## HCl* → Cl* + H* elementary step on the (110) facet of Al3Ta (Al termination, 9.3 C/nm² precoverage), 1.4 nm² of surface per periodic cell
RPBE//rev-vdW-DF2 results
remark: the layer has a lower arrangement that the search missed; the barrier may be far too high, as the path may not begin at the reactant's lowest pose; the surface itself rearranges; the layer rearranges into a higher form than its reference, and a lower one may exist; the search may have missed a lower arrangement of the layer; may include a further rebuilding of the surface; any barrier to entering the layer is left out
transition-state energy relative to the gas-phase reactant: 0.47 eV

## reaction Ti(N(CH3)2)4* → Ti(CH3NCH2)(N(CH3)2)3* + H* on Si-terminated C54-TiSi2(111) precovered with 3.9 N(CH3)2 per nm², 1.82 nm² of surface per periodic cell
RPBE//rev-vdW-DF2 results
remark: the search may have missed a lower arrangement of the layer
transition-state energy relative to the gas-phase reactant: 2.16 eV